Calculated properties

- near-interface oxygen vacancy in a-HfO2/a-SiO2, 5.5 Å into the amorphous HfO2 from interface 1, total charge +1, reaction: H in the O vacancy → the vacancy + H on a nearby anion: HSE06 + transition-state theory with a kT/h prefactor (remark: one path at one site in one model; not checked against measurements) decadic logarithm of the forward rate constant in 1/s, corrected for zero-point energy, at 125 °C -22.4, decadic logarithm of the forward rate constant in 1/s, corrected for zero-point energy, at 400 °C -7.7
- oxygen vacancy close to the interface between amorphous Al2O3 and (-201) β-Ga2O3, 1.1 Å into the amorphous Al2O3 from interface 1, total charge 0, reaction: the O vacancy + H2 → 2 H on its cations: RPBE + transition-state theory with a kT/h prefactor (remark: one path at one site in one model; not checked against measurements) decadic logarithm of the forward rate constant in 1/s, corrected for zero-point energy, at 125 °C 7.6, decadic logarithm of the forward rate constant in 1/s, corrected for zero-point energy, at 400 °C 10.0, log10 k_−1 (k_−1 in s⁻¹, reverse step, ZPE-corrected) at 125 °C -16.2, log10 k_−1 (k_−1 in s⁻¹, reverse step, ZPE-corrected) at 400 °C -4.1
- an N dangling bond (backed by two Si and one Ga) near the interface of Si3N4 on the polar faces of GaN, 1.4 Å into the amorphous Si3N4 from interface 1, the Ga face, (0001), of GaN against Si3N4, total charge 0, reaction: N• + H2 → N-H + H: r2SCAN + transition-state theory with a kT/h prefactor (remark: one path at one site in one model; not checked against measurements) decadic logarithm of the forward rate constant in 1/s, corrected for zero-point energy, at 125 °C 6.9, decadic logarithm of the forward rate constant in 1/s, corrected for zero-point energy, at 400 °C 9.6, log10 k_−1 (k_−1 in s⁻¹, reverse step, ZPE-corrected) at 125 °C 8.9, log10 k_−1 (k_−1 in s⁻¹, reverse step, ZPE-corrected) at 400 °C 10.8
- O vacancy near the interface of SiO2 on both polar faces of 4H-SiC, 3.1 Å into the amorphous SiO2 from interface 1, the Si face, (0001), of 4H-SiC against SiO2, total charge 0, reaction: Si-Si + H2 → Si-H + H-Si: HISS + transition-state theory with a kT/h prefactor (remark: one path at one site in one model; not checked against measurements) decadic logarithm of the forward rate constant in 1/s, corrected for zero-point energy, at 125 °C -10.9, decadic logarithm of the forward rate constant in 1/s, corrected for zero-point energy, at 400 °C -1.0, log10 k_−1 (k_−1 in s⁻¹, reverse step, ZPE-corrected) at 125 °C -21.0, log10 k_−1 (k_−1 in s⁻¹, reverse step, ZPE-corrected) at 400 °C -6.9
- a Si dangling bond (backed by three O) near the interface of SiO2 on Si(001) (model 4), 3.3 Å into the amorphous SiO2 from interface 1, total charge 0, reaction: Si• + H2 → Si-H + H: HISS + transition-state theory with a kT/h prefactor (remark: one path at one site in one model; the same calculation in HSE06 missed its lab check) decadic logarithm of the forward rate constant in 1/s, corrected for zero-point energy, at 125 °C 7.7, decadic logarithm of the forward rate constant in 1/s, corrected for zero-point energy, at 400 °C 10.0
- regular network Zn-O bond near the interface of a-InGaZn4O7 with an a-Al2O3 overlayer, 0.1 Å into the amorphous InGaZn4O7 from interface 2, total charge 0, reaction: Zn-O + H2 → Zn-H + H-O: r2SCAN+rVV10 + transition-state theory with a kT/h prefactor (remark: one path at one site in one model; not checked against measurements) decadic logarithm of the forward rate constant in 1/s, corrected for zero-point energy, at 125 °C 2.0, decadic logarithm of the forward rate constant in 1/s, corrected for zero-point energy, at 400 °C 6.7, log10 k_−1 (k_−1 in s⁻¹, reverse step, ZPE-corrected) at 125 °C 2.1, log10 k_−1 (k_−1 in s⁻¹, reverse step, ZPE-corrected) at 400 °C 6.7
- unsaturated bond on a Ge atom bonded to three O atoms, close to the interface of GeO2 on Ge(001), 3.7 Å into the amorphous GeO2 from interface 2, total charge 0, reaction: Ge-H + H′2 → Ge-H′ + HH′: HISS + transition-state theory with a kT/h prefactor (remark: one path at one site in one model; not checked against measurements) decadic logarithm of the forward rate constant in 1/s, corrected for zero-point energy, at 125 °C -30.7, decadic logarithm of the forward rate constant in 1/s, corrected for zero-point energy, at 400 °C -12.7
- oxygen vacancy (V_O) close to the interface between amorphous SiO2 and amorphous InGaZnO4 (model 2), 0.4 Å into the amorphous SiO2 from interface 1, total charge +1, reaction: H in the O vacancy → the vacancy + H on a nearby anion: r2SCAN + transition-state theory with a kT/h prefactor (remark: one path at one site in one model; may include a change elsewhere in the stack; not checked against measurements) decadic logarithm of the forward rate constant in 1/s, corrected for zero-point energy, at 125 °C -26.3, decadic logarithm of the forward rate constant in 1/s, corrected for zero-point energy, at 400 °C -10.1
- Si dangling bond backed by two Si and one O near the SiO2/Si0.75Ge0.25(001) interface, with the Si0.75Ge0.25 strained to Si, 0.7 Å into the Si0.75Ge0.25 from interface 2, total charge 0, reaction: Si• + HF → Si-F + H: r2SCAN + transition-state theory with a kT/h prefactor (remark: one path at one site in one model; the released atom ends up bonded, not free; not checked against measurements) decadic logarithm of the forward rate constant in 1/s, corrected for zero-point energy, at 125 °C 5.0, decadic logarithm of the forward rate constant in 1/s, corrected for zero-point energy, at 400 °C 8.5, log10 k_−1 (k_−1 in s⁻¹, reverse step, ZPE-corrected) at 125 °C -7.9, log10 k_−1 (k_−1 in s⁻¹, reverse step, ZPE-corrected) at 400 °C 0.8
- a Si dangling bond (backed by two N and one O) near the interface of Si2N2O on Si(001), 3.5 Å into the amorphous Si2N2O from interface 1, total charge 0, reaction: Si• + HF → Si-F + H: r2SCAN+rVV10 + transition-state theory with a kT/h prefactor (remark: one path at one site in one model; the released atom ends up bonded, not free; an end point may not be fully relaxed; not checked against measurements) decadic logarithm of the forward rate constant in 1/s, corrected for zero-point energy, at 125 °C 3.5, decadic logarithm of the forward rate constant in 1/s, corrected for zero-point energy, at 400 °C 7.6, log10 k_−1 (k_−1 in s⁻¹, reverse step, ZPE-corrected) at 125 °C -5.9, log10 k_−1 (k_−1 in s⁻¹, reverse step, ZPE-corrected) at 400 °C 2.0
- a regular Zn-O bond near the interface of amorphous HfO2 on amorphous In3GaZn2O8, 0.4 Å into the amorphous HfO2 from interface 2, total charge 0, reaction: Zn-O + H2 → Zn-H + H-O: r2SCAN + transition-state theory with a kT/h prefactor (remark: one path at one site in one model; the bonds that change differ from those named; not checked against measurements) decadic logarithm of the forward rate constant in 1/s, corrected for zero-point energy, at 125 °C 2.9, decadic logarithm of the forward rate constant in 1/s, corrected for zero-point energy, at 400 °C 7.2, log10 k_−1 (k_−1 in s⁻¹, reverse step, ZPE-corrected) at 125 °C 4.5, log10 k_−1 (k_−1 in s⁻¹, reverse step, ZPE-corrected) at 400 °C 8.2
- near-interface oxygen vacancy in a-HfO2/a-Al2O3, 0.9 Å into the amorphous Al2O3 from interface 1, total charge +1, reaction: H in the O vacancy → the vacancy + H on a nearby anion: HSE06 + transition-state theory with a kT/h prefactor (remark: one path at one site in one model; not checked against measurements) decadic logarithm of the forward rate constant in 1/s, corrected for zero-point energy, at 125 °C -25.0, decadic logarithm of the forward rate constant in 1/s, corrected for zero-point energy, at 400 °C -9.3
- regular Al-O bond near the interface of Al2O3 on cation-terminated In0.5Ga0.5As(001), 1.3 Å into the amorphous Al2O3 from interface 1, the upper cation-terminated (001) face of In0.5Ga0.5As against Al2O3, total charge 0, reaction: among the atoms of Al-O + H2, a step that breaks Ga-O, O-Al, O-Al and H-H and forms Ga-H, In-O and O-H: r2SCAN+rVV10 + transition-state theory with a kT/h prefactor (remark: one path at one site in one model; a more direct path may be much lower; the start differs between HSE06 and r2SCAN; not checked against measurements) decadic logarithm of the forward rate constant in 1/s, corrected for zero-point energy, at 125 °C -11.1, decadic logarithm of the forward rate constant in 1/s, corrected for zero-point energy, at 400 °C -1.0
- an O vacancy near the interface of monoclinic ZrO2(001) on amorphous SiO2, 0.2 Å into the monoclinic ZrO2 from interface 1, total charge +1, reaction: H in the O vacancy → the vacancy + H on a nearby anion: HISS + transition-state theory with a kT/h prefactor (remark: one path at one site in one model; a route with other bond changes is lower; not checked against measurements) decadic logarithm of the forward rate constant in 1/s, corrected for zero-point energy, at 125 °C -19.8, decadic logarithm of the forward rate constant in 1/s, corrected for zero-point energy, at 400 °C -6.2, log10 k_−1 (k_−1 in s⁻¹, reverse step, ZPE-corrected) at 125 °C 5.7, log10 k_−1 (k_−1 in s⁻¹, reverse step, ZPE-corrected) at 400 °C 8.9
- a Si dangling bond (backed by two Ge and one O) near the interface of HfO2/SiO2 on Si0.75Ge0.25(001) strained to Si, 0.4 Å into the Si0.75Ge0.25 from interface 4, the lower (001) face of Si0.75Ge0.25 against SiO2, total charge 0, reaction: among the atoms of Si• + H2S, a step that breaks Hf-S and forms Si-S and Hf-H: LC-ωPBE + transition-state theory with a kT/h prefactor (remark: one path at one site in one model; a more direct path may be much lower; not checked against measurements) decadic logarithm of the forward rate constant in 1/s, corrected for zero-point energy, at 125 °C 2.2, decadic logarithm of the forward rate constant in 1/s, corrected for zero-point energy, at 400 °C 6.8, log10 k_−1 (k_−1 in s⁻¹, reverse step, ZPE-corrected) at 125 °C 8.3, log10 k_−1 (k_−1 in s⁻¹, reverse step, ZPE-corrected) at 400 °C 10.4
- V_O near the interface of orthorhombic Hf0.5Zr0.5O2 with its (100) face on amorphous SiO2, 1.8 Å into the orthorhombic Hf0.5Zr0.5O2 from interface 1, total charge +1, reaction: H in the O vacancy → the vacancy + H on a nearby anion: HISS + transition-state theory with a kT/h prefactor (remark: one path at one site in one model; not checked against measurements) decadic logarithm of the forward rate constant in 1/s, corrected for zero-point energy, at 125 °C -28.1, decadic logarithm of the forward rate constant in 1/s, corrected for zero-point energy, at 400 °C -11.1, log10 k_−1 (k_−1 in s⁻¹, reverse step, ZPE-corrected) at 125 °C 9.4, log10 k_−1 (k_−1 in s⁻¹, reverse step, ZPE-corrected) at 400 °C 11.1